[HSE06 on r²SCAN geometries] a-In–Ga–Zn–O with cation ratio In:Ga:Zn = 1:1:4, O atom (bonded to 1 In, 1 Ga and 2 Zn; 2.83 Å from the defect) at interstitial H (charge +1; as a hydroxyl; nearest metals Zn at 2.5 Å, Zn at 2.5 Å, In at 2.6 Å, Zn at 2.7 Å and In at 2.7 Å) (remark: such values missed their lab check; a learned potential made the glass; includes a lasting rearrangement of the glass): electric quadrupole coupling constant C_Q of the O-17 nucleus = 2.85 MHz
[r²SCAN+rVV10] β-ZrF₄(100) surface, reaction Zr(acac)3* + F* + Sn(acac)2(g) → Zr(acac)4* + SnF(acac)(g) at a top Zr atom (originally bonded to 6 F), 1.54 nm^2 surface supercell (remark: not checked against measurements; a state may be metastable; crowded by its periodic images): reaction energy of the ligand's uptake = 0.57 eV
[CCSD(T)//ωB97X-D3(BJ)] EI fragmentation of gaseous Pt(OH) to Pt⁺ (Pt(OH) + e⁻ → Pt⁺ + OH + 2e⁻) (remark: not checked against measurements): reaction threshold energy from thermochemistry at 0 K = 11.93 eV
[HSE06] wurtzite AlN, Zn at an interstitial site, lowest-energy state along the hop path (remark: a rival form or path lies close; not checked against measurements): trace of the relaxation volume tensor for q = +2, EF at the VBM = 11.7 Å^3, relaxation volume at charge +2, Fermi level at the bottom of the conduction band = 25.7 Å^3
[r²SCAN ΔSCF on r²SCAN+rVV10 geometries] bare Co(0001) surface, C atom (in C7H10Pt; bonded to 3 H and Pt) of reacted Pt(MeCp)Me3 (split into C7H10Pt (on Co) and 2 × CH3 (on Co)), adsorbed at a surface density of 1.19 × 10¹⁴ per cm² (remark: not checked against measurements; other products may be lower): C 1s binding energy shift relative to C bonded to 3 H and Pt in gas-phase MeCpPtMe3, with the work function of the adsorbate-free surface added = -1.15 eV, initial-state part of the C 1s shift (relative to C bonded to 3 H and Pt in gaseous Pt(MeCp)Me3, after adding the adsorbate-free surface's work function) = 1.17 eV, final-state (screening) part of the C 1s shift (relative to C bonded to 3 H and Pt in gaseous Pt(MeCp)Me3, after adding the adsorbate-free surface's work function) = -2.32 eV
[r²SCAN+rVV10//rev-vdW-DF2] CO₂* → CO* + O* on Ru(101̄5) precovered with 8.9 O/nm², cell cross-section 1.35 nm^2 (remark: the same calculation in rev-vdW-DF2 missed its lab check on clean surfaces' barriers; the barrier may be too high, as the path starts above the reactants' lowest state; the layer rearranges into a higher form than its reference, and a lower one may exist; the search may have missed a lower arrangement of the layer; it binds differently on the clean surface): ΔΔE_TS (covered − clean, each vs. gas phase) = 1.43 eV
[r²SCAN+rVV10 with HSE06 band edges] zinc-blende InP (F-43m), W on In's site (remark: a charge may not be stable): most positive stable charge state = 2 e
[r²SCAN+rVV10] amorphous Al₂O₃ film surface with an areal OH density of 7.2/nm², MoOCl4 adsorbed on a full inhibitor layer of aniline (bound by aniline + OH* → C6H6N* + H2O; 4.5 per nm²), simulation cell cross-section 1.11 nm² (remark: one patch of a glass that a learned potential made; the adsorbed precursor is ionized, so this holds only at about one per cell; the slab has a lower form): shortest distance from the molecule's Cl to an inhibitor's H = 2.81 angstrom, z(Mo, precursor) − z(top heavy atom, undisturbed layer) = 2.0 angstrom, Bader charge of the adsorbate = -0.49 e